Q: What does ωB97X-D3(BJ) give for the product complex for the gas-phase ligand-exchange reaction Ta(CH$_{3}$O)$_{5}$ + Zn(C$_{2}$H$_{5}$)$_{2}$ → Ta(C$_{2}$H$_{5}$)(CH$_{3}$O)$_{4}$ + Zn(C$_{2}$H$_{5}$)(CH$_{3}$O) (multiplicity: singlet)?
A: The tantalum–oxygen distance for the bond that the reaction cleaves is 2.12 angstrom, the Mayer bond index of the Ta-O bond that the reaction cleaves is 0.61, the zinc–carbon distance for the bond that the reaction cleaves is 4.34 angstrom, the Mayer bond index of the Zn-C bond that the reaction cleaves is 0.00, the Ta-C internuclear distance for the bond formed in going from reactants to products is 2.20 angstrom and the Ta-C Mayer bond order (bond formed by the reaction) is 1.01.

Q: What does harmonic transition-state theory on RPBE//rev-vdW-DF2 give for the reaction Ni(EtCp)* + H* → Ni* + EtCpH* on Ni/Si-terminated NiSi(010) (axes b < a < c) (EtCpH: 1-ethylcyclopentadiene) (remark: the surface itself rearranges; only an estimate, as no saddle converged)?
A: The lg(k$_{f}$/s⁻¹) at 200 °C, site-normalised, unit coverages is -5.5, the lg(k$_{f}$/s⁻¹) at 300 °C, site-normalised, unit coverages is -2.0, the lg(k$_{f}$/s⁻¹) at 400 °C, site-normalised, unit coverages is 0.4 and the log10 of the backward rate constant in site⁻¹ s⁻¹ at 300 °C and unit coverages is -2.8.

Q: What does r2SCAN give for a Ti vacancy in a stack of monoclinic HfO2(010) between TiN(001) electrodes with 7.5 more O per nm² (outermost electrode layer at interface 1, site coordinated by 5 N + 1 O, 9.4×10¹³ cm⁻²) (remark: one site in one model; includes another atom's leaving its site; includes a wider rearrangement of the stack; another form of the defect shifts it differently; only its sign was checked against measurements)?
A: The change in electron barrier height, ΔΦ$_{B}$,n (positive = higher EWF) is -0.11 eV.

Q: What does r2SCAN+rVV10 give for the removal of one surface atom as GaF(g) on GaAs (110) surface, bare before adsorption, with 17.7 × 10¹⁴ F atoms/cm² adsorbed (simulation cell with a 1.35 nm² cross-section parallel to the surface) (remark: not checked against measurements; a rebuilt layer, which a real surface needn't reach; an upper bound)?
A: The energy cost of removal at the easiest site found, with any ligands abstracted from the surface is 4.37 eV.

Task: estimate the r2SCAN+rVV10 result for the reaction F(g) → F(surface) on Ir(100) + 20.4 F/nm² (adsorbed on the bare surface) (simulation cell with a 1.18 nm² cross-section parallel to the surface) (remark: this method missed its lab check; a rebuilt layer, which a real surface needn't reach).
Answer: avg. reaction energy, zero to current coverage -3.30 eV

Task: estimate the DD-PBE0 on HSE06 geometries result for Ge on Zr's site next to Nb on Zr's site in monoclinic ZrO2 in P21/c (charge 0, spin 1/2, about C1 symmetry, nucleus: Zr with 7 O at 2.05 to 2.28 Å, 3.65 Å from the atom with the most spin) (remark: hardly checked against measurements for such a metal; this charge is never the stable one; the isotropic part is numerically unsure by about 3 MHz; the isotropic part lacks core polarization).
Answer: ⁹¹Zr Fermi contact term A$_{iso}$ -6.71 MHz

Task: estimate the PBEsol on HSE06 geometries result for the Ge–Li complex ($\mathrm{Ge_{Ga}}$–$\mathrm{Li_{Ga}}$) in gallium mononitride (charge +1, spin 1, about C1 symmetry, nucleus: Ga with 4 N at 1.93 to 1.95 Å, 1.95 Å from the atom with the most spin) (remark: the isotropic part lacks core polarization).
Answer: A$_{iso}$(⁶⁹Ga) -36.0 MHz and dipolar hyperfine coupling T(⁶⁹Ga) (A∥ = A$_{iso}$ + 2T) -0.97 MHz

Q: What does rev-vdW-DF2 give for the band of the antisymmetric Si-C stretch of CH3 bonded to Si (mixed with the rock of CH3 bonded to Si; 2 modes per cell) at the reacting site after the step N-H* + SiMe3(NMe2) → N-SiMe3* + HNMe2 on AlN(10-10), with one NH2 on each top Al and one H on each top N (0.9 nm² cell) (remark: the product may have lower forms)?
A: The intensity-weighted average harmonic wavenumber is 665 cm^-1.

Task: estimate the HSE06 result for oxygen vacancy near the a-SiO$_{2}$/a-InGaZnO$_{4}$ interface (at a depth of 1.5 Å in amorphous SiO$_{2}$ from interface 2) (remark: one site in one model; one charge is only metastable; includes a wider rearrangement of the stack; an unsure charge correction; this method missed its lab check).
Answer: (+2/+1) charge transition level above the VBM of amorphous InGaZnO$_{4}$ 5.27 eV

Task: estimate the r2SCAN+rVV10 result for the etch step (*Si)2(*SiI)SiI + I(g) → Si-I-Si, with the radical bridging the two atoms whose bond has parted (I• breaking the Si-Si back bond) on dimer-reconstructed Si(100)-(2×1) surface with each dimer atom capped by one I (simulation cell with a 1.18 nm² cross-section parallel to the surface) (remark: not checked against measurements; includes the strain of a crowded layer; other bonds change too; the product isn't quite the equation's; without the halogen atom's spin-orbit coupling).
Answer: ΔE$_{rxn}$ (separated reactants → product, most favourable site found) 0.80 eV

Q: What does r2SCAN+rVV10 with HSE06 band edges give for a Gd atom occupying a Mo lattice site ($\mathrm{Gd_{Mo}}$) in hexagonal molybdenum(IV) telluride (remark: a charge may not be stable; this method missed its lab check; 4f levels left out)?
A: The (2-/3-) defect level above the top of the valence band is 1.06 eV and the (2-/3-) defect level below the bottom of the conduction band is 0.13 eV.

Task: estimate the PBEsol result for the band of the rock of NH2 bonded to Si (6 modes per cell) at the reacting site before the step N-H* + HfCl4 → N-HfCl3* + HCl on (10$\bar{1}$0) face of beta-Si$_{3}$N$_{4}$ carrying 4.5 NH$_{2}$ sites and 4.5 NH sites per nm² (cell covering 1.3 square nanometres) (remark: not checked against measurements; rough, from few k-points).
Answer: IR intensity per cell summed over both in-plane directions 990 km/mol

Q: What does rev-vdW-DF2 give for the SiI$_{3}$N(C(CH$_{3}$)(NCH$_{3}$))(CH$_{3}$) adsorbate on Co–Si-terminated CoSi$_{2}$(110) (remark: a lower, chelated state may have been missed; some starts fell apart, so it may be short-lived)?
A: The d$_{min}$(N–Si), adsorbate N to surface Si is 1.77 angstrom, the d$_{min}$(C–Si), adsorbate C to surface Si is 2.04 angstrom, the d$_{min}$(I–Co), adsorbate I to surface Co is 2.64 angstrom, the longest C-N bond length in the adsorbate is 1.53 angstrom, the r(C–C) within the adsorbate is 1.53 angstrom and the d(N–Si) in the adsorbate is 1.71 angstrom.

Task: estimate the r2SCAN+rVV10 result for a Cl atom (bonded to Si) of intact adsorbed SiMeCl3 on clean Mo(110) surface (surface coverage 0.89 nm⁻²) (remark: at best metastable, as a reacted form is lower).
Answer: Cl–Si bond length 2.03 angstrom and height above the topmost non-hydrogen atom of the adsorbate-free surface 5.6 angstrom

Q: What does PBEsol give for the band of the antisymmetric N-H stretch of NH2 bonded to two Hf (3 modes per cell) at the reacting site before the step N-H* + HfCl4 → N-HfCl3* + HCl on aminated monoclinic HfO$_{2}$(001) covered with bridging NH$_{2}$ (3.8 per nm²) and bridging OH (3.8 per nm²) (cell covering 1.1 square nanometres) (remark: such values missed their lab check in r2SCAN+rVV10)?
A: The intensity-weighted average harmonic wavenumber is 3483 cm^-1.

Q: What does HSE06 give for the La–La complex ($\mathrm{La_{Zr}}$–$\mathrm{La_{Zr}}$) in ordered Hf$_{0.5}$Zr$_{0.5}$O$_{2}$ in Pc (polar orthorhombic phase, Hf and Zr in alternate (001) planes, charge -1, spin 1/2, about C1 symmetry, nucleus: Hf with 7 O at 1.98 to 2.30 Å, 3.97 Å from the atom with the most spin) (remark: this charge is never the stable one; the isotropic part lacks core polarization)?
A: The ¹⁷⁷Hf isotropic hyperfine parameter a$_{iso}$ is 14.9 MHz and the ¹⁷⁷Hf dipolar HFC A$_{dip}$ (A∥ = A$_{iso}$ + 2A_dip) is 4.92 MHz.

Task: estimate the r2SCAN+rVV10 result for a free-standing (001) film of 6 cation layers cut from monoclinic (P21/c) ZrO2 (2×1 cell, bare, doped with 2 Sm for Zr and 1 O vacancy per 54 Å² cell, dopants in the outermost cation layer) (remark: this method missed its lab check; the doped film is only metastable with the dopants in the middle; includes a rearrangement of a face with the dopants in the middle).
Answer: ΔE$_{seg}$ from the slab center, negative if favorable -0.516 eV per Sm

Q: What does PBEsol ΔSCF on r2SCAN+rVV10 geometries give for an F atom (in F5W; bonded to W, and to Al of the surface; F-W 2.00 Å, F-surface Al 1.99 Å) of reacted WF6 (split into F5W (on Al and O) and F (on Al)) on clean amorphous Al$_{2}$O$_{3}$ surface (surface coverage 0.90 nm⁻²) (remark: not checked against measurements; one small patch, and a learned potential made the glass; other products may be lower; less sure, as electrons probably drifted into a level that the hole pulls down)?
A: The chemical shift ΔE$_{b}$ of the fluorine 1s binding energy relative to fluorine bonded to tungsten in WF$_{6}$ vapour is -1.80 eV.

Task: estimate the HSE06 ΔSCF on r2SCAN geometries result for a Ga atom (with a share of the trapped electrons; neighbours O at 1.95, 2.01, 2.03 and 2.07 Å; nearest metal Ga at 2.54 Å; 1.68 Å from the defect) at an O vacancy (charge 0; the missing O was bonded to 2 Ga; nearest metals Ga at 1.7 Å, Ga at 1.7 Å, Zn at 2.7 Å, Ga at 2.9 Å and Zn at 3.1 Å) in amorphous In-Ga-Zn-O (In:Ga:Zn = 1:4:1) (remark: not checked against measurements; a learned potential made the glass).
Answer: core-electron binding energy shift ΔCEBE of Ga 2p from the Ga mean in the defect-free film -0.29 eV

Q: What does ωB97M-V/SMD//B3LYP-D4 give for the second transition state in the aqueous cleavage of the Si-F bond of Si(SiH3)3-F (a cluster model of silicon after a halogen's etch) by water (4 further explicit waters, in pure water, associative path; at this point: H transfer)?
A: The Wiberg bond order (WBO) of the silicon–fluorine bond to the leaving group is 0.35, the IAO partial charge of the central Si is 0.73 e and the partial charge on the leaving fluorine from intrinsic atomic orbital analysis is -0.65 e.

Task: estimate the r2SCAN on HSE06 geometries result for Mo on In's site next to Si on In's site in bixbyite In2O3 in Ia-3 (charge +2, spin 1, on the In site with 6 O at a mean 2.19 Å and the In site with 6 O at a mean 2.19 Å, about C1 symmetry, nucleus: In with 6 O at 2.11 to 2.35 Å, 3.42 Å from the atom with the most spin).
Answer: NQCC of ¹¹⁵In 210 MHz and spin density integrated over the atom's Voronoi cell 0.008 electrons

Task: estimate the rev-vdW-DF2 result for AlH(CH$_{3}$)* on Al$_{3}$Ta(110) (Al-terminated) with 5.7 I per nm² pre-adsorbed (1.4 nm² of surface per periodic cell) (remark: this method missed its lab check on clean surfaces; the layer rearranges into a higher form than its reference, and a lower one may exist; an adsorbed state may be short-lived).
Answer: formation energy with respect to solid Al and gas-phase CH$_{4}$ -0.21 eV and E$_{ads}$ − E$_{ads}$(clean surface), positive if weaker -0.25 eV

Task: estimate the DD-PBE0 on HSE06 geometries result for the Sc–vacancy complex ($\mathrm{Sc_{Mg}}$–$\mathrm{Va_{O}}$) in magnesium monoxide (charge 0, spin 1/2, about C2v symmetry, nucleus: Mg with 5 O at 2.07 to 2.14 Å, 2.93 Å from the atom with the most spin, mean of 2 alike).
Answer: e²qQ/h for ²⁵Mg -3.33 MHz and spin density integrated over the atom's Voronoi cell 0.076 electrons

Task: estimate the r2SCAN-D4//ωB97X-D3(BJ) result for the gas-phase dissociative electron attachment e⁻ + WCl5(NEt2) → WCl5 + NEt2⁻ (remark: not checked against measurements).
Answer: thermodynamic threshold energy at 0 K 1.59 eV